At the PBE level, ordered Au2PbAs0.5PSb0.5 in Cm, monoclinic (remark: doubtful: the cell and its end members may not have kept one structure) shows a formation energy referenced to the Cm phases of Au4Pb2P3Sb and Au4Pb2As3Sb of 0.158 meV/atom.